DFT results

PCl3⁻ + Cl dissociation channel of electron attachment to an isolated PCl4 molecule
functional: CCSD(T)//ωB97X-D3(BJ)
remark: not checked against measurements
thermodynamic threshold energy at 0 K: -0.43 eV

the gas-phase ion-pair formation e⁻ + SbBr2(NH2) → SbBr2⁺ + NH2⁻ + e⁻
functional: r2SCAN-D4//ωB97X-D3(BJ)
remark: not checked against measurements
thermodynamic threshold energy at 0 K: 10.19 eV